Calculated properties

[DFT-LDA] SiGe4C (P3m1), at 1.5 GPa: lowest optical phonon at the zone centre (negative if imaginary) = 66.65 cm⁻¹
[r²SCAN+rVV10] NbMoSeTe3 (P3m1, trigonal), biaxially strained by +3% in the (0001) plane: lowest optical phonon at the zone centre (negative if imaginary) = 21.26 cm⁻¹
[r²SCAN] ordered Mg0.25Cd0.5Hg0.25S (I-42m, tetragonal): lowest optical phonon at the zone centre (negative if imaginary) = 41.86 cm⁻¹, lattice thermal conductivity across the c axis at 300 K = 2.739 W/(m K)
[r²SCAN] Li7O2Cl3 (I4/mmm, tetragonal), with the lattice vectors of Li7O2Br3: lowest optical phonon at the zone centre (negative if imaginary) = 58.63 cm⁻¹, mean electronic relative permittivity = 2.795, long-wavelength refractive index (mean over directions) = 1.672, birefringence (extraordinary less ordinary index) = -0.005
[GGA-PBEsol] HfO2 (Pca21), +1% uniaxial strain along [100]: lowest optical phonon at the zone centre (negative if imaginary) = 119.3 cm⁻¹, mean lattice thermal conductivity at 300 K = 10.29 W/(m K), mean lattice thermal conductivity at 300 K with a single isotope of each element = 10.32 W/(m K) [experimental value: unstrained HfO2 (phase not stated): thermal conductivity = 1.73 W/(m K) (ceramic, density 9.0 g/cm3)]
[GGA-PBEsol] Mg4SnSe5 (Immm): lowest optical phonon at the zone centre (negative if imaginary) = 63.64 cm⁻¹
[r²SCAN] Ba2IrO4 (I4/mmm, tetragonal), [100]–[001] shear strain: +3.6%: lowest optical phonon at the zone centre (negative if imaginary) = 95.40 cm⁻¹
[MACE-MPA-0 (machine-learned potential)] YNi3Au2 (P6/mmm, hexagonal), with the lattice vectors of YNi3Cu2: lowest optical phonon at the zone centre (negative if imaginary) = 47.66 cm⁻¹
[r²SCAN] SrOs2O6 (P-31m, trigonal) (remark: doubtful: differences from other cells or methods may come from unequal k-meshes, smearings or other settings): lowest optical phonon at the zone centre (negative if imaginary) = 100.9 cm⁻¹
[HSE] InRu2Al3 (P4/mmm): lowest optical phonon at the zone centre (negative if imaginary) = 79.65 cm⁻¹
[HSE06+D3] hydrogen (Pa-3, cubic), at 1 gigapascals (remark: doubtful: two programs disagree under rVV10): lowest optical phonon at the zone centre (negative if imaginary) = 43.86 cm⁻¹
[r²SCAN] SrHg2Ga2 (I4/mmm): lowest optical phonon at the zone centre (negative if imaginary) = 18.84 cm⁻¹
[HISS] Co2Sn3 (P-3m1): lowest optical phonon at the zone centre (negative if imaginary) = 112.8 cm⁻¹
[GGA-PBEsol] BaAl2C2 (P-3m1): lowest optical phonon at the zone centre (negative if imaginary) = 92.70 cm⁻¹
[GGA-PBEsol] CsLiZnS2 (I-4m2, tetragonal): lowest optical phonon at the zone centre (negative if imaginary) = 64.07 cm⁻¹, mean lattice thermal conductivity at 300 K = 2.656 W/(m K), lattice thermal conductivity across the c axis at 300 K = 3.217 W/(m K), lattice thermal conductivity along the c axis at 300 K = 1.536 W/(m K), mean lattice thermal conductivity at 300 K with a single isotope of each element = 2.696 W/(m K)
[SevenNet-l3i5+D3(BJ) (machine-learned potential)] SrZn2F6 (C2/m): lowest optical phonon at the zone centre (negative if imaginary) = 71.51 cm⁻¹